Computed values

Formula  Space group  Theory  Remark  Formation enthalpy [eV per atom]
HfTaZr  P3m1  PET-MAD-S 1.6 (machine-learned potential)  -  0.12
Co3FeMnNi3  Amm2  PET-OMat-S (machine-learned potential)  -  -0.03
Ba2GaSbO6  Fm-3m  RPA@r²SCAN  -  -2.47
As3GaIn3Sb  P4/mmm  WC  doubtful: it includes the strain energy of another functional's geometry  0.00